DFT results

At the MACE-MPA-0 (machine-learned potential) level, Lu₂Ga (I4/mmm) shows a single-crystal elastic constant C44 of 47.55 GPa, a ν_VRH of 0.264, a longitudinal sound velocity v_l (polycrystalline) of 3.226 km s⁻¹, a polycrystalline shear wave velocity of 1.828 km s⁻¹ and a Debye temperature (elastic) of 208.6 K.
At the MACE-MPA-0+D3(BJ) (machine-learned potential) level, Cs₂SiP₂ (Ibam) shows an E_f of -0.52 eV/atom.
At the DFT-r2SCAN level, NaGaSe₂ (R3̄m) shows an E_f of -0.88 eV/atom.
At the HSEsol level, antiperovskite La₃InN (Pm3̄m) shows a density of states within about 0.4 eV of the Fermi energy of 0.361 states/eV per atom.
At the DFT-PBEsol level, Ta₂BP (P6₃/mmc) shows a K_0 of 236 GPa.
At the DFT-r2SCAN level, MnPdNi4 (F-43m) shows a net spin moment of 1.11 μB per atom.
At the DFT-PBEsol level, La₂Zn₂AsSbO₂ (P4mm) shows a volume per atom of 19.5 Å³ per atom.
According to HSE12s, AuGaSe₂O₈ (C2/m) has a wavenumber of the lowest-lying optical phonon at the Brillouin zone centre (negative if imaginary) of -79.70 cm⁻¹.
According to DFT-HSE06, PtIr₂Cu₃ (P6̄m2) (+2.25% equibiaxial strain in (0001)) has a density of states within about 0.2 eV of the Fermi energy of 0.651 states/eV per atom and a direction-averaged in-plane stress σ_ip (positive for tension) of 10.56 GPa.
According to PET-OMat-S (machine-learned potential), Ni4Sn5Ge3 (P-43m) (+2.4% uniaxial strain along [001], other dimensions held) (remark: without LO-TO splitting) has a highest Γ-point phonon frequency of 194 cm⁻¹.
At the r2SCAN+D3(BJ) level, NbPtMo₂Se₈ (Pmm2) (remark: without LO-TO splitting) shows a highest Γ-point phonon frequency of 314 cm⁻¹.
According to DD-RSH-CAM, GaAlN2 (Pmmn) (+4.5% shear strain between [010] and [001]) has a computed smallest valence-to-conduction band gap at the same k-point of 4.045 eV.